Simulation summary

B3LYP-D4/C-PCM with no outer waters gives aqueous-phase [Ti(C<sub>2</sub>H<sub>3</sub>O<sub>2</sub>)<sub>2</sub>(OH)<sub>3</sub>]− (distorted octahedral, singlet, ligand bound by 3 carboxyl O; ligand, in any protonation state: acetate) a shortest bond length from Ti to the ligand's carboxyl O of 2.096 Å, a longest bond length from Ti to the ligand's carboxyl O of 2.201 Å, a shortest bond length from Ti to hydroxide of 1.818 Å and a longest bond length from Ti to hydroxide of 1.863 Å.